MgZnO2 (R-3m) by PBE (remark: without LO-TO splitting) -> highest phonon wavenumber at q = 0 (without LO–TO splitting) 527 cm^-1
phosphorus trichloride (P63) by SevenNet-l3i5+D3(BJ) (machine-learned potential) (remark: without LO-TO splitting) -> highest phonon wavenumber at q = 0 (without LO–TO splitting) 494 cm^-1